Calculated properties

We ran r2SCAN on HSE06 geometries on a vacancy–hydrogen defect pair (v<sub>N</sub>–H<sub>i</sub>) in zinc-blende boron nitride (charge +1, spin 1/2, about C3v symmetry, nucleus: B with 4 N at 1.55 to 1.56 Å, 3.51 Å from the atom with the most spin, mean of 3 alike) and found that its ¹¹B quadrupolar coupling constant C<sub>Q</sub> is -0.08 MHz and its local spin population from Voronoi analysis is 0.007 electrons.